DFT results

formula, space group, case, method, remark, ⁹¹Zr quadrupole coupling constant CQ [MHz]
monoclinic zirconia, "P2_1/c, No. 14", "nearest-neighbor Cl_O–F_O pair, charge -1, spin 1/2, on the O site with 3 Zr at a mean 2.09 Å and the O site with 3 Zr at a mean 2.09 Å, about C1 symmetry, nucleus: Zr with 6 O at 2.09 to 2.37 Å and 1 Cl at 2.49 Å, with the most spin", PBEsol on HSE06 geometries, not checked against measurements; this charge is never the stable one, -17.5